DFT results

r2SCAN predicts that tetragonal BaCaZn (I4mm) has a small-sphere absorption in water over the 400–700 nm range of 41 μm²/μm³ and a small-sphere absorption in water over the 700–1350 nm range of 6.7 μm²/μm³.
r2SCAN predicts that cubic GaMo3NPt (P213) has a small-sphere absorption in water over the 400–700 nm range of 11 μm²/μm³ and a small-sphere absorption in water over the 700–1350 nm range of 3.8 μm²/μm³.
r2SCAN gives orthorhombic B2NiTa (Pnma) a small-sphere absorption in water over the 400–700 nm range of 14 μm²/μm³ and a small-sphere absorption in water over the 700–1350 nm range of 4.5 μm²/μm³.
r2SCAN predicts that YAlB4 (Cmmm) has a small-sphere absorption in water over the 400–700 nm range of 17 μm²/μm³ and a small-sphere absorption in water over the 700–1350 nm range of 5.9 μm²/μm³.